Computed values

## Ru monomer at a triangular-microfacet B step of Ru(0001) with every third edge atom replaced by W
transition-state theory on PBEsol results
remark: the same calculation in r2SCAN+rVV10 missed its lab check on barriers; the added element's arrangement is assumed; the prefactor is assumed, and may be tenfold off
exchange rate per path for step descent at 25 °C: 0.026 s⁻¹
exchange rate per path for step descent at 100 °C: 18 s⁻¹
exchange rate per path for step descent at 250 °C: 32000 s⁻¹
exchange rate per path for step descent at 400 °C: 2e+06 s⁻¹

## Al/Cu(111) (single adatom, B step, triangular microfacet)
transition-state theory on r2SCAN+rVV10 results
remark: this method missed its lab check on barriers; the adatom is metastable, as it's lower once it enters or rearranges the surface; the prefactor is assumed, and may be tenfold off; only a scale, as the barrier is under 3 kT
exchange rate per path for step descent at 25 °C: 2.2e+11 s⁻¹
exchange rate per path for step descent at 100 °C: 3.6e+11 s⁻¹
exchange rate per path for step descent at 250 °C: 6.3e+11 s⁻¹
exchange rate per path for step descent at 400 °C: 8.7e+11 s⁻¹

## single Mo adatom at an Si-substituted close-packed step of Mo(110), with every second edge atom replaced by Si
transition-state theory on RPBE with r2SCAN+rVV10's prefactor results
remark: the same calculation in r2SCAN+rVV10 missed its lab check on barriers; the adatom is metastable, as it's lower once it enters or rearranges the surface; the added element's arrangement is assumed; the prefactor is assumed, and may be tenfold off
exchange rate per path for step descent at 25 °C: 1.4 s⁻¹
exchange rate per path for step descent at 100 °C: 380 s⁻¹
exchange rate per path for step descent at 250 °C: 230000 s⁻¹
exchange rate per path for step descent at 400 °C: 8.1e+06 s⁻¹

## Ir/Rh(111) (single adatom, B step, triangular microfacet)
transition-state theory on r2SCAN+rVV10 with PBEsol's prefactor results
remark: this method missed its lab check on barriers; the adatom is metastable, as it's lower once it enters or rearranges the surface; the slab's magnetism may be an artefact; the prefactor is assumed, and may be tenfold off; only a scale, as the barrier is under 3 kT
exchange rate per path for step descent at 25 °C: 1.1e+11 s⁻¹
exchange rate per path for step descent at 100 °C: 2e+11 s⁻¹
exchange rate per path for step descent at 250 °C: 3.9e+11 s⁻¹
exchange rate per path for step descent at 400 °C: 5.7e+11 s⁻¹

## a single Pt adatom at an A step (with a square microfacet) of Pt(111)
transition-state theory on r2SCAN+rVV10 with PBEsol's prefactor results
remark: this method missed its lab check on barriers; the slab's magnetism may be an artefact; the prefactor is assumed, and may be tenfold off
exchange rate per path for step descent at 25 °C: 690000 s⁻¹
exchange rate per path for step descent at 100 °C: 1.4e+07 s⁻¹
exchange rate per path for step descent at 250 °C: 4e+08 s⁻¹
exchange rate per path for step descent at 400 °C: 2.7e+09 s⁻¹

## Ir/Ir(111), single adatom at a B-type step with alternating Ir and Ge edge atoms
transition-state theory on r2SCAN+rVV10 results
remark: this method missed its lab check on barriers; the adatom is metastable, as it's lower once it enters or rearranges the surface; the program warned about an electronic state; the added element's arrangement is assumed; the prefactor is assumed, and may be tenfold off
exchange rate per path for step descent at 25 °C: 2.9e+10 s⁻¹
exchange rate per path for step descent at 100 °C: 7.1e+10 s⁻¹